First-principles data

| compound | symmetry | case | functional | result |
|---|---|---|---|---|
| SnPbGe2Te6 | P312 | -0.5% biaxial strain in the (0001) plane | LDA | lowest optical phonon at the zone centre (negative if imaginary) 12.25 cm⁻¹ |
| Ti5Mo3 | Cmmm, #65 | - | SevenNet-0 (machine-learned potential) | lowest optical phonon at the zone centre (negative if imaginary) 86.61 cm⁻¹ |
| Hf2MoPd | P4/mmm, #123 | - | r2SCAN | lowest optical phonon at the zone centre (negative if imaginary) 78.11 cm⁻¹ |
| RuCu3Al4 | Cmmm, #65 | - | PBEsol | lowest optical phonon at the zone centre (negative if imaginary) 103.2 cm⁻¹; electron-phonon coupling constant λ 0.466; electrons' mean free path at 300 K 10.69 nm |